CdLa₂O₁₂PdPtSm₂Zn (P1̄) by HSEsol (remark: 4f levels left out) => computed minimum direct band gap 3.09 eV, computed E_g^SOC 2.99 eV
AlBa₂NaO₄ (P2₁3) by HSE06 => computed minimum direct band gap 4.35 eV
2H-CuO₂Y (P6₃/mmc), Oᵢ by r2SCAN => binding energy of a single interstitial O atom 1.01 eV, volume occupied by a single inserted O atom 2.2 Å³, O-induced change in net cell magnetic moment (one atom added) 2 μ_B, magnitude of the volume change on inserting one O atom 2.2 Å³
Ag₈Ga₇Mg₁₆PS₃₁Sn (Cm), (111)-oriented surface by r2SCAN => surface energy σ 0.59 J m-2
IrSiTa (F4̄3m) by r2SCAN => magnetic moment 0.00 μ_B/atom
Al₄As₅InTeZn (Pmn2₁) by a search for surface states (r2SCAN) => computed extent of unoccupied surface states into the band gap 0.03 eV, computed intrusion of filled surface bands into the bulk gap 0.00 eV, computed portion of the bandgap spanned by surface states 0.03 eV
LaNb₄S₈ (P6₃/mmc), (0001)-oriented surface by RPBE => CO adsorption energy (RPBE) -0.41 eV
As₄BeMgSi₂ (I4̄), Ta_Si by the study of a defect in HSE06 (with r2SCAN's lattice and size correction) => defect acceptor charge transition level (CTL) relative to E_V from the HSE06 hybrid functional 1.51 eV, depth of the deepest CTL from the closest band edge (HSE06 hybrid functional) 0.82 eV, HSE06 depth of the Ta donor level below the CBM 0.95 eV
HfO₆Ti₂V (R3) by r2SCAN => shear elastic modulus 56 GPa, E 154 GPa
As₄GaIn₄Sb (I4̄), (120)-oriented surface by r2SCAN => surface energy σ 0.55 J m-2
tetragonal perovskite NbO₃Sr (I4/mcm) by r2SCAN => magnetic moment 0.00 μ_B/atom
InS₆Sn₂ (P3̄m1) by r2SCAN+rVV10 => shear elastic modulus 14 GPa, E 37 GPa
Hf₃P₂S₄Sc (R3̄m) by r2SCAN+rVV10 => bulk modulus B 51 GPa
Cl₃₁Re₈Se₈Te₈Tl (P1) by HSE06+D3 => computed bandgap 2.02 eV
BiLi₇Te₂ (Immm) by r2SCAN+rVV10 => calculated density 4.01 g/cc, decomposition energy ΔE_d (compound minus competing phases) 37 meV per atom, cohesive energy E_c 2.81 eV atom⁻¹
BaGe₂La₉S₈ (Pmma) by r2SCAN => heat of formation -2.17 eV atom⁻¹